Computed values

compound  method  remark  result
film of rhombohedral Bi$_{2}$Se$_{3}$ (0001) on orthorhombic InS (010), fit 2  r2SCAN+rVV10 with HSE06 band edges  -  barrier height for holes going from Bi$_{2}$Se$_{3}$ to InS 0.963 eV; barrier height for electrons going from InS to Bi$_{2}$Se$_{3}$ -0.703 eV
film of orthorhombic Ca$_{2}$SnO$_{4}$ (010) on zircon-type ZrSiO$_{4}$ (110), fit 2  r2SCAN+rVV10 with HSE06 band edges  -  barrier height for holes going from Ca$_{2}$SnO$_{4}$ to ZrSiO$_{4}$ 0.333 eV; barrier height for electrons going from ZrSiO$_{4}$ to Ca$_{2}$SnO$_{4}$ -1.68 eV
film of orthorhombic Ca$_{2}$SnO$_{4}$ (010) on rhombohedral NiBr$_{2}$ (0001)  r2SCAN+rVV10 with HSE06 band edges  -  barrier height for holes going from Ca$_{2}$SnO$_{4}$ to NiBr$_{2}$ 0.792 eV; barrier height for electrons going from NiBr$_{2}$ to Ca$_{2}$SnO$_{4}$ 1.99 eV
P63/mmc BaAgP(10-10) on F-43m ScNiSb(110), fit 2  r2SCAN+rVV10 with HSE06 band edges  -  barrier height for holes going from BaAgP to ScNiSb -0.00736 eV; barrier height for electrons going from ScNiSb to BaAgP 0.367 eV
film of orthorhombic YF$_{3}$ (010) on cubic AlP (110)  r2SCAN+rVV10 with HSE06 band edges  -  barrier height for holes going from YF$_{3}$ to AlP -5.59 eV; barrier height for electrons going from AlP to YF$_{3}$ 2.46 eV
film of rhombohedral NaLuS$_{2}$ (0001) on TiO$_{2}$ (110) (P4$_{2}$/mnm)  r2SCAN+rVV10 with HSE06 band edges  -  barrier height for holes going from NaLuS$_{2}$ to TiO$_{2}$ 2.60 eV; barrier height for electrons going from TiO$_{2}$ to NaLuS$_{2}$ 2.47 eV
Fm-3m CsF(100) on P63/mmc MoTe2(0001)  r2SCAN+rVV10 with HSE06 band edges  -  barrier height for holes going from CsF to MoTe$_{2}$ -1.99 eV; barrier height for electrons going from MoTe$_{2}$ to CsF 4.15 eV
film of cubic GeTe (110) on rhombohedral LaAlO$_{3}$ (11$\bar{2}$0)  r2SCAN+rVV10 with HSE06 band edges  -  barrier height for holes going from GeTe to LaAlO$_{3}$ 3.56 eV; barrier height for electrons going from LaAlO$_{3}$ to GeTe -1.40 eV
film of cubic GaN (111)A on hexagonal Al$_{5}$C$_{3}$N (0001)  r2SCAN+rVV10 with HSE06 band edges  -  barrier height for holes going from GaN to Al$_{5}$C$_{3}$N -0.942 eV; barrier height for electrons going from Al$_{5}$C$_{3}$N to GaN -0.239 eV
film of cubic InAs (110) on cubic Li$_{2}$Se (110)  r2SCAN+rVV10 with HSE06 band edges  -  barrier height for holes going from InAs to Li$_{2}$Se 1.53 eV; barrier height for electrons going from Li$_{2}$Se to InAs -1.85 eV
film of SiO$_{2}$ (001) (I$\bar{4}$2d) on cubic Ge (111)  r2SCAN+rVV10 with HSE06 band edges  -  barrier height for holes going from SiO$_{2}$ to Ge -4.14 eV; barrier height for electrons going from Ge to SiO$_{2}$ 3.02 eV
film of tetragonal ZrO$_{2}$ (001) on cubic PbTiO$_{3}$ (100)  r2SCAN+rVV10 with HSE06 band edges  -  barrier height for holes going from ZrO$_{2}$ to PbTiO$_{3}$ -1.69 eV; barrier height for electrons going from PbTiO$_{3}$ to ZrO$_{2}$ 1.30 eV
film of zircon-type ZrSiO$_{4}$ (100) on cubic InAs (110)  r2SCAN+rVV10 with HSE06 band edges  -  barrier height for holes going from ZrSiO$_{4}$ to InAs -3.74 eV; barrier height for electrons going from InAs to ZrSiO$_{4}$ 2.46 eV
film of cubic Cu$_{3}$TaSe$_{4}$ (100) on cubic BaSnO$_{3}$ (100)  r2SCAN+rVV10 with HSE06 band edges  -  barrier height for holes going from Cu$_{3}$TaSe$_{4}$ to BaSnO$_{3}$ 1.26 eV; barrier height for electrons going from BaSnO$_{3}$ to Cu$_{3}$TaSe$_{4}$ 1.08 eV
P63/mmc Li3P(0001) on R-3c Al2O3(0001)  r2SCAN+rVV10 with HSE06 band edges  -  barrier height for holes going from Li$_{3}$P to Al$_{2}$O$_{3}$ 3.20 eV; barrier height for electrons going from Al$_{2}$O$_{3}$ to Li$_{3}$P -3.71 eV
film of cubic SiGe (110) on tetragonal Dy$_{2}$O$_{2}$Te (103)  r2SCAN+rVV10 with HSE06 band edges  4f levels left out  barrier height for holes going from SiGe to Dy$_{2}$O$_{2}$Te 0.988 eV; barrier height for electrons going from Dy$_{2}$O$_{2}$Te to SiGe 0.329 eV